Calculated properties

1. stibnite antimony trisulfide (#62), Bi dopant on a S site (BiS), substitutional on Wyckoff letter c (multiplicity 4), antimony coordination number 3, mean neighbour distance 2.75 Å: DD-RSH-CAM nearest-neighbour Bi–S distance, charge state +1 2.58 Å, Δr(Bi) from the lattice site, q = +1 0.73 Å, nearest-neighbour Bi–Sb distance, charge state -1 2.89 Å, Δr(Bi) from the lattice site, q = -1 0.28 Å